{"compound": "C₁₂H₁₃N₇O₃", "space_group": "P1̄", "method": "r2SCAN+rVV10", "nearest-neighbour bond length d(H–N) [Å]": 1.02, "nearest-neighbour bond length d(C–H) [Å]": 1.08, "nearest-neighbour bond length d(C–O) [Å]": 1.23, "nearest-neighbour bond length d(C–N) [Å]": 1.33}
{"compound": "Y₄ZrRh₃", "space_group": "I4/mcm", "method": "DFT-r2SCAN", "nearest-neighbour bond length d(Zr–Rh) [Å]": 2.73, "nearest-neighbour bond length d(Y–Rh) [Å]": 2.90}
{"compound": "Y₂RuIrIn", "space_group": "Imm2", "method": "DFT-r2SCAN", "nearest-neighbour bond length d(Ru–Ir) [Å]": 2.45, "nearest-neighbour bond length d(Ru–In) [Å]": 2.76, "nearest-neighbour bond length d(Y–Ir) [Å]": 2.97}
{"compound": "TlCrCl3", "space_group": "Pnma", "method": "r2SCAN+U+rVV10", "nearest-neighbour bond length d(Cr–Cl) [Å]": 2.36, "nearest-neighbour bond length d(Tl–Cl) [Å]": 3.22}
{"compound": "C₉H₆N₆", "space_group": "P1̄", "method": "r2SCAN+rVV10", "nearest-neighbour bond length d(C–H) [Å]": 1.08, "nearest-neighbour bond length d(C–N) [Å]": 1.30}
{"compound": "Ca₂CrRhO₆", "space_group": "P2₁/c", "method": "r2SCAN+U", "nearest-neighbour bond length d(Cr–O) [Å]": 1.93, "nearest-neighbour bond length d(Rh–O) [Å]": 1.97, "nearest-neighbour bond length d(Ca–O) [Å]": 2.29}
{"compound": "GdAg2In", "space_group": "Fm-3m", "method": "DFT-r2SCAN", "nearest-neighbour bond length d(Ag–In) [Å]": 3.03, "nearest-neighbour bond length d(Gd–Ag) [Å]": 3.03}
{"compound": "Mg₂PtZn₃", "space_group": "R3̄m", "method": "DFT-r2SCAN", "d_NN(Zn–Zn) [Å]": 2.54, "nearest-neighbour bond length d(Pt–Zn) [Å]": 2.59, "nearest-neighbour bond length d(Mg–Pt) [Å]": 2.97}
{"compound": "Ag3Sc3TiTe8", "space_group": "R-3m", "method": "r2SCAN+rVV10", "nearest-neighbour bond length d(Ti–Te) [Å]": 2.83, "nearest-neighbour bond length d(Sc–Te) [Å]": 2.92, "nearest-neighbour bond length d(Ag–Te) [Å]": 2.99}
{"compound": "Ti₄Ta₂Nb₅", "space_group": "P1̄", "method": "DFT-r2SCAN", "nearest-neighbour bond length d(Ta–Nb) [Å]": 2.81, "d_NN(Nb–Nb) [Å]": 2.82, "d_NN(Ti–Ti) [Å]": 2.82}
{"compound": "BaMg₃Ag₂", "space_group": "C2/m", "method": "DFT-r2SCAN", "nearest-neighbour bond length d(Mg–Ag) [Å]": 2.76, "d_NN(Ag–Ag) [Å]": 2.81, "nearest-neighbour bond length d(Ba–Ag) [Å]": 3.59}
{"compound": "Tm2Fe3Si5", "space_group": "P4/mnc", "method": "DFT-r2SCAN", "nearest-neighbour bond length d(Fe–Si) [Å]": 2.29, "nearest-neighbour bond length d(Tm–Si) [Å]": 2.72}
{"compound": "Pd(O2)Cl2", "space_group": "P-1", "method": "r2SCAN+rVV10", "d_NN(O–O) [Å]": 1.21, "nearest-neighbour bond length d(Pd–Cl) [Å]": 2.31}
{"compound": "K2PbNi(NO2)6", "space_group": "Fm-3", "method": "r2SCAN+U", "nearest-neighbour bond length d(N–O) [Å]": 1.24, "nearest-neighbour bond length d(Ni–N) [Å]": 2.08, "nearest-neighbour bond length d(Pb–O) [Å]": 2.77, "nearest-neighbour bond length d(K–O) [Å]": 3.08}
{"compound": "SrSc4Zn5", "space_group": "P4/mmm", "method": "DFT-r2SCAN", "nearest-neighbour bond length d(Sc–Zn) [Å]": 2.83, "nearest-neighbour bond length d(Sr–Zn) [Å]": 3.31}
{"compound": "Hf3Zr2", "space_group": "Cmcm", "method": "DFT-r2SCAN", "d_NN(Hf–Hf) [Å]": 3.13, "nearest-neighbour bond length d(Hf–Zr) [Å]": 3.15}
{"compound": "La₂MnPt₃Si₄", "space_group": "P4̄m2", "method": "DFT-r2SCAN", "nearest-neighbour bond length d(Pt–Si) [Å]": 2.44, "nearest-neighbour bond length d(Mn–Si) [Å]": 2.54, "nearest-neighbour bond length d(La–Si) [Å]": 3.23}
{"compound": "C₆H₁₁NO₃", "space_group": "P2₁", "method": "r2SCAN+rVV10", "nearest-neighbour bond length d(H–O) [Å]": 0.99, "nearest-neighbour bond length d(H–N) [Å]": 1.06, "nearest-neighbour bond length d(C–H) [Å]": 1.09, "nearest-neighbour bond length d(C–O) [Å]": 1.25}
{"compound": "La₃Cu₂", "space_group": "P4/mbm", "method": "DFT-r2SCAN", "d_NN(Cu–Cu) [Å]": 2.72, "nearest-neighbour bond length d(La–Cu) [Å]": 3.06}
{"compound": "LiCeZrN3", "space_group": "P21/m", "method": "DFT-r2SCAN", "nearest-neighbour bond length d(Li–N) [Å]": 2.01, "nearest-neighbour bond length d(Zr–N) [Å]": 2.12, "nearest-neighbour bond length d(Ce–N) [Å]": 2.21}
{"compound": "Ca₂Mg₂Cu", "space_group": "Cmc2₁", "method": "DFT-r2SCAN", "nearest-neighbour bond length d(Mg–Cu) [Å]": 2.78, "nearest-neighbour bond length d(Ca–Cu) [Å]": 3.02}
{"compound": "Sr₂LaBiO₆", "space_group": "R3̄", "method": "DFT-r2SCAN", "nearest-neighbour bond length d(Bi–O) [Å]": 2.11, "nearest-neighbour bond length d(La–O) [Å]": 2.38, "nearest-neighbour bond length d(Sr–O) [Å]": 2.51}
{"compound": "RaCo₂P₂", "space_group": "I4/mmm", "method": "DFT-r2SCAN", "nearest-neighbour bond length d(Co–P) [Å]": 2.20, "nearest-neighbour bond length d(Ra–P) [Å]": 3.42}
{"compound": "LaMgPd₄In₂", "space_group": "R3̄m", "method": "DFT-r2SCAN", "nearest-neighbour bond length d(Mg–Pd) [Å]": 2.61, "nearest-neighbour bond length d(Pd–In) [Å]": 2.73, "nearest-neighbour bond length d(La–Pd) [Å]": 3.16}